{"compound": "Mo(110) with 3.6 F/nm² on the terrace", "system": "etch step *MoF2 + *F → MoF3(g) (the Mo is an adatom, and takes F from the terrace), 1.12 nm² slab cell", "method": "r²SCAN+rVV10", "remark": "not checked against measurements", "E_act [eV]": 0.83}
{"compound": "the gas-phase dissociation AlCl3(SMe2) → AlCl2(SMe2) + Cl", "method": "r²SCAN-D4//ωB97X-D3(BJ)", "remark": "not checked against measurements", "bond dissociation energy at 0 K [eV]": 5.15}
{"compound": "amorphous mixed oxide of indium, gallium and zinc in the atomic proportions 2:1:2", "system": "O atom (bonded to 3 In; 3.99 Å from the defect) at an O vacancy holding one H (charge +1; as H on metal; the missing O was bonded to 3 In and 1 Ga; nearest metals Ga at 1.9 Å, In at 2.2 Å, In at 2.4 Å, In at 2.5 Å and Ga at 3.4 Å)", "method": "HSE06 on r²SCAN geometries", "remark": "such values missed their lab check; a learned potential made the glass", "C_Q(¹⁷O) [MHz]": 6.75}
{"compound": "bare cubic TaN(100), distorted", "system": "surface Ta atom (bonded to 5 N, and to Br of the adsorbate; 0.5 Å below the adsorbate-free surface's top heavy atom) beside reacted HBr (split into Br (on Ta) and H (on Ta)), coverage 0.65 per nm²", "method": "RPBE ΔSCF on r²SCAN+rVV10 geometries", "remark": "its lab check passed, but had no case like this; the thin slab distorts; the surface is metastable, as it has a lower form; the slab is probably too thin, so it may be 0.4 eV off; its calibration, in a metal, may not carry over; other products may be lower", "Fermi-referenced Ta 4f7/2 XPS binding energy calibrated to a single measured peak [eV]": 23.83}
{"compound": "SrTiO3 in its perovskite form", "system": "Cc phase under +2% (110) epitaxial strain", "method": "r²SCAN+rVV10", "remark": "not checked against measurements", "strain energy relative to the unstrained cell [meV per formula unit]": 45.3, "average in-plane normal stress (positive in tension) [GPa]": 5.8}
{"compound": "amorphous In-Zn oxide (In:Zn = 1:5)", "system": "Zn atom (neighbours O at 1.96, 1.97, 2.06 and 2.31 Å; H at 1.73 Å; nearest metal Zn at 2.67 Å; 1.73 Å from the defect) at interstitial H (charge 0; as H on metal; nearest metals Zn at 1.7 Å, Zn at 1.7 Å, Zn at 2.6 Å, Zn at 2.8 Å and Zn at 2.9 Å)", "method": "LAK on r²SCAN geometries", "remark": "a learned potential made the glass; the isotropic part lacks core polarization; this form is never the stable one in HSE06", "isotropic HFCC of ⁶⁷Zn [MHz]": -29.2, "⁶⁷Zn HFC tensor principal value of least magnitude [MHz]": -13.8, "principal value of A(⁶⁷Zn) with the second-largest magnitude [MHz]": -33.1, "zinc-67 principal hyperfine parameter A of largest magnitude [MHz]": -40.7}
{"compound": "reaction Ru(tmm)(CO)2* → Ru(tmm)(CO)* + CO* on Ru(10-11)", "system": "tmm: trimethylenemethane", "method": "optB88-vdW//rev-vdW-DF2", "remark": "the same calculation in rev-vdW-DF2 missed its lab check", "activation barrier relative to the adsorbed reactant [eV]": 0.26}
{"compound": "NH2/OH/NH-terminated amorphous Si2N2O (1.7, 3.4 and 3.4 groups/nm², respectively)", "system": "full inhibitor layer of (dimethylamino)trimethylsilane (bound by SiMe3(NMe2) + H* → SiC3H9* + C2H7N), 1.18 nm² periodic slab, molecular surface concentration 2.5 nm⁻²", "method": "r²SCAN+rVV10", "remark": "one patch of a glass that a learned potential made; the slab has a lower form", "E_HOMO − E_vac of the slab [eV]": -4.98, "lowest unoccupied level of the slab relative to vacuum [eV]": -0.66}